DFT results

Crystal, Space group, Method, Result
CaAg2F6, "P-1, no. 2", r²SCAN+rVV10, Curie Weiss temperature -33 K
CeHg2Co3F12, "C2/m, no. 12", r²SCAN+U, electron density of states mass 29 m_e; effective density of conduction states at 300 K 4e+21 per cm³; distance to the next conduction band of its spin 0.13 eV; distance to the conduction bottom of the other spin 0.01 eV; hole mass 7.0 m_e; hole density of states mass 6.3 m_e
Ba2AlSb2, "Ibam, no. 72", r²SCAN+rVV10, interband ε2 (0.5 eV) 15; interband ε2 (0.75 eV) 12; interband ε2 (1 eV) 6.1; interband ε2 (1.25 eV) 3.6; interband ε2 (1.5 eV) 2.5; interband ε2 (2 eV) 5.6
Hg3SnSe2F6, "P-3m1, no. 164", r²SCAN+rVV10, theoretical least direct gap 3.19 eV; theoretical band gap with spin-orbit coupling 2.86 eV
Sc3Cu2Ga4, "C2/m, no. 12", r2SCAN meta-GGA, reflectance (450 nm) 43 %; reflectance (550 nm) 46 %; reflectance (633 nm) 54 %; reflectance (650 nm) 55 %
V12MoAu3, "Pmmm, no. 47", r2SCAN meta-GGA, mean Bader basin volume (V) 11.7 Å³; mean Bader basin volume (Mo) 20.5 Å³; mean Bader basin volume (Au) 22.6 Å³
C8H7N3O4, P-1, r²SCAN+rVV10, electron mass (at 11° from the normal to the bc plane) 3.2 m_e; electron mass (at 25° from [110]) 6.0 m_e; electron mass (at 16° from [01−1]) 21 m_e
V3AsSe3, "P63/m, no. 176", r2SCAN meta-GGA, largest spin moment within a sphere 1.64 μB
V3OF11, "P21, no. 4", HSE06 hybrid DFT, theoretical least direct gap 4.00 eV
Cs2VI5, "Fmm2, no. 42", r²SCAN+U+rVV10, electron mass (along a) 18 m_e
Ni4Zn3, "R-3, no. 148", r2SCAN meta-GGA, field gradient Vzz (Zn) -0.66 ×10²¹ V/m²; field gradient's asymmetry (Zn) 0.07; quadrupole coupling size (Zn) 1.94 MHz; highest NQR line (Zn) 0.580 MHz
TiVMoRh, F-43m, r2SCAN meta-GGA, volume 14.4 Å³ per atom